r²SCAN+rVV10 run on HgZrS2 (C2/m) finished: density = 5.91 g cm⁻³, ΔE vs. competing phases = 46 meV per atom, crystal binding energy relative to isolated atoms = 4.52 eV/atom, DOS at EF = 0.24 per eV per atom
r2SCAN run on skutterudite CoAs3 (Im-3) finished: density = 6.83 g cm⁻³, ΔE vs. competing phases = -77 meV per atom, crystal binding energy relative to isolated atoms = 3.62 eV/atom; vs experiment: density 6.79 g/cm³ (skutterudite)